Au/Ir(100), single adatom at a close-packed step | r²SCAN+rVV10 | distance to the nearest Ir atom (at the step's foot) 2.72 Å | Bader charge (at the step's foot) -0.10 e | magnitude of its Hirshfeld spin moment (at the step's foot) 0.00 μB